First-principles data

When a Sn atom occupying a Se lattice site in rhombohedral indium monoselenide (site 3a, first coordination shell 3 × In, average site–In distance 2.65 Å) is calculated with r2SCAN+rVV10, the distance from the Sn atom to its nearest neighbour, Se (charge +2) is 2.83 Å and the displacement of the Sn atom from the lattice site (charge +2) is 2.62 Å.